Formula, Space group, System, Method, Calculated max. energy gap near EF [eV], Calculated electronic gap between occupied and empty levels [eV]
MgZn₅S₅Te, P3m1, "As-on-S substitution (site 5 of 5), 1 in 15", HSE06, 1.620, 0.000